Calculated properties

crystal; symmetry; system; theory; remark; Eem for electron capture at q = 0 (vertical, if radiative) [eV]; vertical photoionization energy for electron emission from charge state -1 [eV]
monoclinic HfO2; P21/c; Bi on Hf's site, net spin 1 μB at charge 0 and 0 μB at charge -1; DD-r2SCAN; "one charge is never the lowest (negative U); such values missed their lab check"; 3.19; 5.12